DFT results

Crystal  Symmetry  Case  Theory  Remark  Defect formation enthalpy ΔH<sub>f</sub> [eV]
hexagonal Fe<sub>6</sub>Al<sub>2</sub>B  P-62m, No. 189  neutral nitrogen interstitial (N<sub>i</sub>), 27-atom host supercell, chemical potentials taken from the elemental phases  HSE  doubtful: it includes the strain energy of another functional's geometry  1.3